Calculated properties

When an O atom (neighbours In at 2.13 Å (which has 5 O), In at 2.20 Å (6 O), In at 2.22 Å (5 O), In at 2.52 Å (6 O); 2.34 Å from the defect) at an O vacancy (charge +2; the missing O was bonded to 3 In and 1 Zn; nearest metals In at 2.1 Å, Zn at 2.1 Å, In at 2.3 Å, In at 2.7 Å and In at 3.3 Å) in amorphous In-Ga-Zn oxide (In:Ga:Zn = 2:1:2) (1 eV broadening, energy scale calibrated to ZnO's measured peak) is calculated with r2SCAN with a full core hole (remark: not checked against measurements; a learned potential made the glass), the O K-edge σ$_{abs}$ at peak 1 of 4 is 0.99 Mb, the O K-edge absorption cross section at the 2nd of 4 peaks is 0.62 Mb, the absolute height of the 3rd of 4 oxygen K-edge absorption peaks is 0.84 Mb and the oxygen K-edge X-ray absorption cross section at peak 4 of 4 is 0.37 Mb. We ran transition-state theory on RPBE//r2SCAN+rVV10 on the reaction NH3(g) → NH2* + H* (dissociative adsorption) at two neighbouring atoms of a step's edge (bare C and bare C) on stepped (0001) surface of 4H-SiC (bilayer step height), all other surface sites capped by H (2.62 nm² supercell) (remark: r2SCAN+rVV10 missed its lab check on barriers; a spin crossing wasn't calculated) and found that its log10 of the reaction rate per free site in s⁻¹ from the gas at 1 Torr and 1100 °C is 2.9, its log10 of the reaction rate per free site in s⁻¹ from the gas at 1 Torr and 1350 °C is 2.7 and its log10 of the reaction rate per free site in s⁻¹ from the gas at 1 Torr and 1600 °C is 2.6. When gas-phase dissociative attachment (e + Ti(SiCl$_{3}$)Cl$_{3}$ → SiCl$_{3}$ + TiCl$_{3}$⁻) is calculated with PBE0-D3(BJ)//ωB97X-D3(BJ) (remark: not checked against measurements), the thermochemical onset at 0 K is -0.35 eV. When an isolated Co atom dissolved in borosilicate glass (B/Si = 4/15) (charge state 0, ground-state site in each structural model, averaged over models) is calculated with r2SCAN meta-GGA (remark: not checked against measurements; the glass is a bond-switching model), the dissolution energy relative to bulk Co is 3.49 eV and the E$_{sol}$ vs. isolated Co atom is -1.14 eV. We ran r2SCAN with a full core hole on the O atom (of those within 4 Å) whose 1s level changes most at an O vacancy (charge 0) in indium gallium oxide (amorphous, 1 In per 1 Ga) (remark: such values missed their lab check; a learned potential made the glass; some sites may ionize in a larger cell; some sites aren't minima in HSE06; some sites include a lasting rearrangement of the glass) and found that its highest of 16 site-resolved oxygen K-edge absorption centroids (taken from 528 to 548 eV, spectra broadened by 1 eV and calibrated to the experimental ZnO peak) is 539.24 eV, its O K-edge centroid scatter (1σ, 16 sites) is 0.36 eV, its mean shift of the O K-edge absorption onset relative to the same atom in the defect-free structure (16 sites) is -0.25 eV, its change in onset energy of an atom's O K-edge absorption on introducing the defect, lowest of 16 sites is -0.61 eV, its highest value over 16 sites of the oxygen K-edge X-ray absorption onset shift, referenced to the same atom without the defect is 0.21 eV and its standard deviation (1σ) of the O K-edge absorption onset shift over 16 sites is 0.26 eV. We ran r2SCAN meta-GGA on silicon substituting for boron in TiB$_{2}$ (P6/mmm, hexagonal) (element-rich limits at μ$_{i}$ = μ$_{i}$(pure element) or where a vacancy formation energy reaches zero, other compounds neglected) (remark: not checked against measurements; may not be converged with the cell's size) and found that its defect formation energy of dissolved Si, Ti-rich chemical potentials, bulk Si reference is 1.50 eV and its defect formation energy of dissolved Si, B-rich chemical potentials, bulk Si reference is 3.18 eV. When the reaction Al(C2H5)* + F* + Zn(C2H5)2(g) → Al(C2H5)2* + ZnF(C2H5)(g) at a top Al atom (originally bonded to 5 F) on amorphous AlF$_{3}$ (1.39 nm² supercell) is calculated with RPBE//r2SCAN+rVV10 (remark: not checked against measurements; a state may be metastable; one site of one small amorphous model), the reaction energy of the ligand's uptake is 1.83 eV. When the zinc vacancy in B4 ZnO (-1 charge state, S = 1/2, symmetry close to Cs) is calculated with PBEsol on HSE06 geometries, the total oxygen spin population is 0.86 electrons and the total zinc spin population is 0.14 electrons. We ran RPBE on Ru (Fm$\bar{3}$m, cubic) (under [111] uniaxial tensile stress) (remark: not checked against measurements; in r2SCAN an instability sets in before the peak) and found that its engineering strain corresponding to the ideal tensile strength is 20 %. We ran harmonic transition-state theory on rev-vdW-DF2 on the reaction Ir(acac)2* + H* → Ir(acac)* + Hacac* on Al/Ir-terminated IrAl(110) (Hacac: acetylacetone (enol), acac: acetylacetonate) (remark: this method missed its lab check on barriers; the barrier may be far too high, as the path may not begin at the reactant's lowest pose; DFT didn't follow the whole path) and found that its log₁₀(k$_{1}$/s⁻¹), forward step, per site with θ = 1 for each adsorbed reactant, T = 200 °C is -11.5, its log₁₀(k$_{1}$/s⁻¹), forward step, per site with θ = 1 for each adsorbed reactant, T = 300 °C is -7.1, its log₁₀(k$_{1}$/s⁻¹), forward step, per site with θ = 1 for each adsorbed reactant, T = 400 °C is -4.0 and its log₁₀(k_−1/s⁻¹), reverse step, per site with θ = 1 for each reacting adsorbate, T = 300 °C is -4.5. We ran r2SCAN with semicore states on an O atom (bonded to 3 Ga at 1.81 to 2.05 Å) in amorphous Ga$_{2}$O$_{3}$ (no defects, quench #1) (remark: such values missed their lab check; a learned potential made the glass) and found that its electric quadrupole coupling constant C_Q of the O-17 nucleus is 5.28 MHz. We ran r2SCAN-D4//ωB97X-D3(BJ) on the product complex in the SiH$_{3}$SiCl$_{3}$ + HN(CH$_{3}$)$_{2}$ silylation channel of the gas-phase SiH$_{3}$N(CH$_{3}$)$_{2}$ + SiHCl$_{3}$ reaction (singlet state) (remark: not checked against measurements) and found that its ΔH_298 with respect to the isolated reactants is 13.5 kJ/mol. We ran HSE06 hybrid DFT on Cu on Hf's site in HfZrO4 (P-1) (an ordered alloy) (remark: this method missed its lab check on levels) and found that its zero-phonon line (ZPL) for electron capture at q = -1 is 4.04 eV, its relaxation energy E$_{rel}$ (electron capture, initial charge -1) is 1.17 eV, its mean phonon energy of the q → q − 1 electron-capture transition with q = -1 is 60 meV, its classical NMP barrier (e⁻ capture, initial charge state -1) is 1.75 eV, its luminescence band maximum for radiative capture of an electron by the defect with charge -1 is 2.87 eV and its spectral width of the emission at T = 300 K (e⁻ capture, initial q = -1) is 0.69 eV. We ran ωB97M-V//PBE0-D3(BJ) on the gas-phase reaction WF5(hmds) → WF5 + hmds (hmds: bis(trimethylsilyl)amido) (remark: not checked against measurements; unsure, as CCSD(T) disagrees) and found that its DH_298 (bond dissociation enthalpy) is 340.5 kJ/mol, its Gibbs free energy of reaction at 298 K and 1 bar is 266 kJ/mol, its Gibbs free energy of reaction at 500 K and 1 bar is 216 kJ/mol and its Gibbs free energy of reaction at 700 K and 1 bar is 167 kJ/mol. When HfCl$_{4}$ adsorbed on Ir(111)-(2×2)-O with 0.25 ML O in fcc hollows (adsorbed without dissociation, 0.98/nm²) is calculated with r2SCAN+rVV10, the length of the shortest adsorbate-to-surface Cl-Ir bond is 2.44 Å, the length of the shortest adsorbate-to-surface Hf-O bond is 2.12 Å and the largest change in Hf-Cl bond length on adsorption is 0.240 Å. We ran r2SCAN+SOC on GaRhLi$_{2}$ (F$\bar{4}$3m, cubic) (remark: not checked against measurements) and found that its squared Drude plasma energy is 44.0 eV². When the I–Pt pair (neutral atoms, isolated) (Pt → I (at rest), vs. E$_{lab}$, classical scattering on the repulsive part of V(r), lowest state found) is calculated with scalar-relativistic r2SCAN (remark: not checked against measurements), the stopping cross section due to elastic nuclear collisions at 254 eV is 692 eV Å², the stopping cross section due to elastic nuclear collisions at 761 eV is 1400 eV Å², the stopping cross section due to elastic nuclear collisions at 2537 eV is 2710 eV Å² and the stopping cross section due to elastic nuclear collisions at 7612 eV is 4580 eV Å². We ran RPBE//rev-vdW-DF2 on the surface reaction CH$_{2}$CN(ads) + O(ads) → CHCN(ads) + OH(ads) on Co(0001) and found that its E$_{TS}$ − E$_{IS}$, with the reactants adsorbed separately as the initial state is 1.27 eV. When substrate-free 1L 1T-HfS$_{2}$ containing an intralayer Ti interstitial is calculated with r2SCAN+rVV10+SOC (remark: the same atoms are lower as another defect; such values missed their lab check), the (+/2+) CTL above the VBM is 0.80 eV, the (+/2+) CTL below the CBM is 0.76 eV and the (+2/+1) transition level referenced to vacuum is -5.84 eV. We ran RPBE on r2SCAN+rVV10 geometries on an MFM capacitor at V = 0 (film: Pca21 Hf$_{0.5}$Zr$_{0.5}$O$_{2}$ (001), both electrodes: Mo (110)) (8 cation layers thick, ordered alloy under -2% biaxial strain, bcc Mo strained to match the film, abrupt interfaces, single domain, polarization relative to cubic fluorite) (remark: not checked against measurements) and found that its out-of-plane E-field in the film (negative if depolarizing) is 0.4 MV/cm. When C in an interstitial position at the (131) twin GB of C54 TiSi$_{2}$ (A = 0.73 nm² per solute, unit cell set with c > b > a) is calculated with DFT (PBEsol) (remark: not checked against measurements), the free-surface minus interface segregation energy per solute atom (Rice-Wang, negative = embrittling), with the most stable site on either fracture surface is 0.12 eV. When a surface O atom (bonded to Si, and to C of the adsorbate; 1.6 Å below the adsorbate-free surface's top heavy atom) beside reacted 3-hexyne (inserted into a surface Si-O bond) on dried a-SiO$_{2}$ with strained, exposed Si atoms and 1.4 free OH groups per nm² (areal coverage of 0.69 per square nanometer) is calculated with PBEsol ΔSCF on r2SCAN+rVV10 geometries (remark: its lab check passed, but had no case like this; one small patch, and a learned potential made the glass; the surface is metastable, as it has a lower form; other products may be lower), the O 1s XPS peak position on a binding-energy scale zeroed at the adsorbate-free surface's vacuum level and calibrated with one measured line is 538.23 eV and the XPS chemical shift of O 1s from the substrate component is 0.06 eV. We ran RPBE on an O vacancy near the interface of Al2O3 on Ge(001) (0.4 Å into the amorphous Al2O3 from interface 1, the upper (001) face of Ge against Al2O3, total charge 0, reaction: among the atoms of the O vacancy + H2, a step that breaks Ge-H, Ge-H and Al-O and forms Ge-H, Ge-H, Ge-O, O-Al, Al-O and Al-H) (remark: one path at one site in one model; not checked against measurements) and found that its E$_{IS}$ − E(site⁰) − E(H$_{2}$, gas) is 1.16 eV and its final-state energy relative to the isolated neutral site and gas-phase H$_{2}$ is 1.31 eV. When HfF$_{4}$ on clean W(110) (adsorbed without dissociation, 0.88/nm²) is calculated with rev-vdW-DF2, the length of the shortest adsorbate-to-surface Hf-W bond is 2.79 Å.